When the (100) surface of Ta2NbGe2 in P4/mbm (6.8 Å film) is calculated with WC (remark: doubtful: it includes the strain energy of another functional's geometry), the specific surface energy is 2.3 J/m2. We ran optB88-vdW on S-site Cl (Cl(S)) (site 2 of 2) in Ge3 S2 Se1 in P2₁/m, no. 11 (1 out of 8) (remark: doubtful: it relaxed to a cell whose proportions differ from the given one's by over 8%) and found that its computed widest DOS gap near the Fermi level EF is 0.778 eV and its computed ε(lowest unoccupied) − ε(highest occupied) is 0.000 eV.